Task: estimate the r2SCAN and r2SCAN+rVV10 result for tetragonal SrSe3 (P-421m, #113) (remark: signs depend on the cell's orientation).
Answer: electronic contribution to the electro-optic coefficient r63 0.51 pm/V and electronic contribution to the electro-optic coefficient r41 0.52 pm/V

Task: estimate the r2SCAN+U and HSE06 result for rhombohedral Ni2FeTaO6 (R3, #146) (remark: signs depend on the cell's orientation).
Answer: piezoelectric matrix element e11 (stress-charge form) 0.04 C m⁻², piezoelectric matrix element e14 (stress-charge form) 0.28 C m⁻², piezoelectric matrix element e15 (stress-charge form) 1.45 C m⁻², piezoelectric matrix element e22 (stress-charge form) 0.58 C m⁻², piezoelectric matrix element e31 (stress-charge form) 0.41 C m⁻² and piezoelectric matrix element e33 (stress-charge form) 0.74 C m⁻²

Task: estimate the r2SCAN result for tetragonal SrMg2V2O8 (I41cd, #110).
Answer: vib. free energy (50 K) 74 meV/atom, vib. free energy (100 K) 72 meV/atom, vib. free energy (200 K) 64 meV/atom, vib. free energy (298 K) 48 meV/atom, vib. free energy (600 K) -34 meV/atom and vib. free energy (1000 K) -198 meV/atom

Q: What does r2SCAN give for Ca11Al14O32 (C2)?
A: The high-frequency dielectric constant is 2.55, the ε_0 − ε_∞ is 3.56, the optical refractive index is 1.60, the birefringence Δn is 0.010, the optical reflectivity at photon energies below E_g is 0.053 and the electronic part of the polarisability (α_el) is 70.3 Å³ per formula unit.

Q: What does r2SCAN give for Pb4TiO6 (Cc)?
A: The average volume per atom is 19.0 A^3/atom.

Q: What does r2SCAN give for hexagonal Sc3InN2 (P63/mmc, #194)?
A: The λ_e-ph is 0.28, the percentage of the electron-phonon coupling constant λ from the three lowest branches is 30 %, the critical temperature for superconductivity is 0.00 K, the anisotropic T_c is 0.11 K, the phonon-enhanced Sommerfeld coefficient is 6.3 mJ/(K² mol of formula units) and the total density of states at E_F (spin up + spin down) is 0.35 per eV per atom.

Task: estimate the r2SCAN with spin–orbit coupling result for mobile holes (h⁺) in ZnSe.
Answer: maximum PF/τ at room temperature with a Seebeck coefficient of at least 100 μV/K in magnitude 6.8 ×10¹⁰ W/(m K² s) and maximum PF/τ at 600 K with a Seebeck coefficient of at least 100 μV/K in magnitude 26 ×10¹⁰ W/(m K² s)

Q: What does r2SCAN+rVV10 give for tetragonal ordered MgTe0.8S0.2 (I-4m2, #119)?
A: The average Mg vibrational frequency ω_av is 233 1/cm, the average Te vibrational frequency ω_av is 94 1/cm and the average S vibrational frequency ω_av is 213 1/cm.